Calculated properties

| Compound | Space group | Method | Result | observed |
|---|---|---|---|---|
| K$_2$B$_3$O$_4$F(BF$_4$)$_2$ | P1 | PBE | computed smallest direct gap 6.50 eV | - |
| Mg$_4$P$_2$Te | R3m | HSE06 | computed smallest direct gap 1.78 eV; mass per unit volume 2.92 g/cm3; decomposition energy ΔE$_d$ (compound minus competing phases) 93 meV per atom | - |
| TlZnPS$_4$ | I222 | HSE06 | computed smallest direct gap 3.65 eV | - |
| Ba$_3$In$_2$O$_5$F$_2$ | I4/mmm | HSE06 | computed smallest direct gap 4.29 eV | - |
| Tl2Hf3Se4Br6 | P-3 | HSE06 | computed smallest direct gap 1.19 eV | - |
| Cs$_2$BaPa$_2$O$_7$ | I4/mmm | HSE06 | computed smallest direct gap 4.89 eV | - |
| Tl$_2$HgSiTe$_4$ | I-42m | HSE06 | computed smallest direct gap 1.03 eV | - |
| AlMoO$_4$ | P-42$_1$m | r²SCAN+U | computed smallest direct gap 1.81 eV | - |
| α-potassium carbonate | - | r²SCAN | computed smallest direct gap 4.08 eV | - |
| Ba$_2$LuNbO$_6$ | I4/m | r²SCANh | computed smallest direct gap 4.41 eV; mass per unit volume 7.23 g/cm3; decomposition energy ΔE$_d$ (compound minus competing phases) -89 meV per atom | - |
| lithium aluminum hydride (LiAlH$_4$) | P3$_1$21 | HSE06 | computed smallest direct gap 6.77 eV | - |
| germanium disulfide (GeS$_2$) | P4$_2$/nmc | HSEsol | computed smallest direct gap 2.50 eV; mass per unit volume 3.36 g/cm3; decomposition energy ΔE$_d$ (compound minus competing phases) 40 meV per atom | GeS2 (phase not stated): density = 2.94 g/cm³ (287 K) |